First-principles data

[r²SCANh] orthorhombic BeSiSb₂ [Aem2]: computed band gap E_g = 0.8 eV
[HSE06+BSE] trigonal CsScZnF₆ [P312]: E_B of the lowest-lying direct exciton = 2.550 eV, lowest dipole-allowed exciton energy = 5.372 eV, refractive index at λ = 589 nm from the Bethe–Salpeter equation = 1.528
[r²SCAN+rVV10] rhombohedral Mn₂Ni₃AlS₈ [R3̄m]: computed band gap E_g = 0.0 eV
[DFT-PBEsol] tetragonal Pb₂MnNSb [P4/mmm], in the Pb₂CaNSb lattice: magnetic moment per atom = 1.0 μB/atom
[MS1] monoclinic ordered LaP₀.₈Sb₀.₂ [C2/m]: mean density of states in a window of roughly ±0.2 eV centred on E_F = 0.108 states/eV per atom
[DFT (r2SCAN)] Co2Al3 [P-3m1], -2% biaxial strain in the (11-20) plane: mean density of states in a window of roughly ±0.2 eV centred on E_F = 0.730 states/eV per atom, E(ε) − E(0) = 11.23 meV atom⁻¹, average in-plane stress (tensile positive) = -6.967 GPa
[DFT-PBEsol] monoclinic MgSnP₂O₈ [C2/m], +1% biaxial strain parallel to (010) (remark: doubtful): hole conductivity effective mass (directional harmonic mean) = 1.992 m_0
[DFT (r2SCAN)] triclinic ordered Sr₀.₂₅Ca₁.₇₅Ni [P1], +3% biaxial strain parallel to (100): mean density of states in a window of roughly ±0.4 eV centred on E_F = 0.804 states/eV per atom, E(ε) − E(0) = 6.845 meV atom⁻¹, average in-plane stress (tensile positive) = 1.114 GPa
[hybrid DFT (HSE06)] monoclinic SrLaO₄ [C2/m], 64% unlike-species pairs, C2/m ordering: mean density of states in a window of roughly ±0.4 eV centred on E_F = 0.618 states/eV per atom
[DFT (r2SCAN)] trigonal CsGeSbCl₆ [P312]: m_e* = 0.88 m_0
[DFT-PBEsol] monoclinic In₂Se [C2/m]: a = 11.88 Å, unit-cell parameter b = 4.348 Å, c-axis length = 7.961 Å, ρ = 6.511 g cm⁻³, mean nearest-neighbour (NN) spacing = 2.814 Å, ∠(a, c) of the conventional cell = 130.1 degrees [measured: In2Se (phase not stated): density 6.17 g/cm³]
[hybrid DFT (HSE06)] monoclinic Ta₂Nb₄As₃P₃ [Cm] (remark: doubtful: it includes the strain energy of another functional's geometry): formation enthalpy = -1.0 eV atom⁻¹
[DFT (LDA)] trigonal Pb₇Bi₂ [P3̄1m], -0.8% biaxial strain parallel to (0001) (remark: doubtful: the k-mesh, or the interpolation on it, may be too coarse): mean density of states in a window of roughly ±0.2 eV centred on E_F = 0.601 states/eV per atom, E(ε) − E(0) = 0.740 meV atom⁻¹, average in-plane stress (tensile positive) = -0.524 GPa
[DFT-PBEsol] trigonal Mg₂Hg₄SSe₅ [P3m1], -3% biaxial strain in (0001), no Poisson relaxation: E(ε) − E(0) = 19.17 meV atom⁻¹, average in-plane stress (tensile positive) = -3.913 GPa
[DFT (r2SCAN)] Ce3Co2Zn2 [C2/m], at 6 GPa: longest Ce bond length in the first coordination shell = 2.976 Å, relative change in volume ΔV/V_0 = -10.81 %
[AM05] tetragonal Ca₂NiN₂ [I4/mmm]: magnetic moment per atom = 0.0 μB/atom
[SevenNet-l3i5 (machine-learned potential)] triclinic Ge₆TeSe₃S₂ [P1], -2% biaxial strain parallel to (001): E(ε) − E(0) = 3.485 meV atom⁻¹, average in-plane stress (tensile positive) = -1.156 GPa
[DFT-PBEsol] tetragonal LiAg₂BiSe₄ [I4̄]: formation enthalpy = -0.2 eV atom⁻¹
[DFT (LDA)] tetragonal MnPd₂Ni [P4/mmm] (remark: not the ground state): bulk modulus = 172 GPa
[PET-OMat-S (machine-learned potential)] tetragonal Ti₄CrN₄ [I4/m] (remark: without LO-TO splitting): ω_max(Γ) = 653 cm⁻¹
[rSCAN] Ca2Zn5Al2 [P4/mmm] (remark: doubtful): mean density of states in a window of roughly ±0.2 eV centred on E_F = 0.396 states/eV per atom
[rev-vdW-DF2] trigonal VPt₃Se₆Te₂ [P3m1], -2% strain applied along the [112̄0] axis: spin polarization near the Fermi level = 44.30 %, largest local magnetic moment (spin contribution) = 1.650 μ_B, E(ε) − E(0) = 2.042 meV atom⁻¹, tension-positive uniaxial stress = -1.511 GPa
[PET-OMat-S (machine-learned potential)] orthorhombic V₁₁Ir [Immm]: lowest optical-branch frequency at the BZ center (negative for an imaginary mode) = 141.0 cm⁻¹
[v2-sregTM] La5Ag4Cd [P4/mmm], -1% biaxial strain in the (001) plane: mean density of states in a window of roughly ±0.2 eV centred on E_F = 1.196 states/eV per atom